Computed values

HSE06 run on Zn2PBr (space group No. 122) finished: calculated least direct gap = 2.79 eV, density = 4.18 g/cm³, energy above competing phases = 4 meV/atom
HSE06 run on stannite-type CCdTS finished: calculated least direct gap = 1.09 eV [experimental value: band gap 1.24 eV (stannite, 300 K, direct, average or recommended value)]
HSE06 run on Sr2Ga2S5 (space group Pbca) finished: calculated least direct gap = 3.77 eV
HSE06 run on RbBa2P5O15 (space group No. 7) finished: calculated least direct gap = 7.26 eV, calculated band gap with spin-orbit coupling = 7.22 eV
HSE06 run on Sr2Bi2O2S3 (space group No. 12) finished: calculated least direct gap = 2.16 eV
HSE06 run on Zn3Ti2O7 (space group No. 36) finished: calculated least direct gap = 4.27 eV
HSE06 run on Gd3CuO6 (space group No. 2) finished: calculated least direct gap = 2.44 eV, calculated band gap with spin-orbit coupling = 2.13 eV
HSE06 run on wolframite indium tantalate finished: calculated least direct gap = 5.50 eV, calculated band gap with spin-orbit coupling = 5.32 eV